[LAK on r²SCAN geometries] a-GaZnO (Ga:Zn = 2:1), O atom (bonded to 2 Ga and 1 Zn; 3.20 Å from the defect) at interstitial H (charge +1; as a hydroxyl; nearest metals Zn at 2.3 Å, Ga at 2.4 Å, Ga at 2.9 Å, Zn at 3.0 Å and Ga at 3.1 Å) (remark: such values missed their lab check; a learned potential made the glass; includes a lasting rearrangement of the glass): NQCC C_Q for ¹⁷O = 4.90 MHz
[r²SCAN+rVV10] 180° domain wall on the (010) plane of Pca2_1 ZrO2, with the tetragonal pattern reversed and the polar layers in register, which is locally Pbca (remark: not checked against measurements): calculated band gap (with the walls, on the supercell's k-mesh) = 4.3 eV
[HSE06 hybrid DFT] α-NbO2 [I41/a], F on O's site, on the 16f site with 3 Nb neighbours at a mean 2.08 Å (remark: a lower state may be missing; may be too shallow; this method missed its lab check): charge-state transition level (+1/0) referenced to the VBM = 1.16 eV, charge-state transition level (+1/0) under the CBM = 0.34 eV
[r²SCAN+rVV10] β-Si3N4(0001) with 6.0 × 10¹⁴ NH2/cm² and 6.0 × 10¹⁴ NH/cm², etch step (*N)2(*NH)SiH + H2O(g) → (*N)2SiH(OH)···*NH2 (H2O adding across the Si-N back bond (to *NH)), in-plane cell area of 1.50 nm² (remark: this method missed its lab check on barriers): forward barrier from the adsorbed state = 1.72 eV